Simulation summary

VNb2N3 (P-6m2) by DFT-PBEsol -> resistivity times mean free path, ρλ (along c) 89.35 10⁻¹⁶ Ω m²
ZrTiN2 (P4/mmm), SL with (m, n) = (1, 1) by DFT-PBE -> resistivity times mean free path, ρλ (along c) 6.403 10⁻¹⁶ Ω m²
hcp hafnium by DFT-PBEsol -> resistivity times mean free path, ρλ (along c) 11.39 10⁻¹⁶ Ω m²
rock-salt zirconium monocarbide, +2.25% equibiaxial strain in (001) by DFT-r2SCAN -> resistivity times mean free path, ρλ (along c) 34.10 10⁻¹⁶ Ω m², energy relative to the unstrained cell 20.21 meV/atom, mean in-plane stress, positive in tension 10.46 GPa
AlCu (P4/mmm) by DFT-PBEsol -> resistivity times mean free path, ρλ (along c) 6.966 10⁻¹⁶ Ω m²
Hf2TiCN2 (P-3m1), lattice parameters set to Hf2ZrCN2 values by DFT-r2SCAN -> resistivity times mean free path, ρλ (along c) 12.64 10⁻¹⁶ Ω m²
Na2Zn (I4/mcm), on the lattice of Na2Au by DFT-PBEsol -> resistivity times mean free path, ρλ (along c) 7.747 10⁻¹⁶ Ω m²
hcp Y (P63/mmc) by DFT-PBEsol -> resistivity times mean free path, ρλ (along c) 6.181 10⁻¹⁶ Ω m²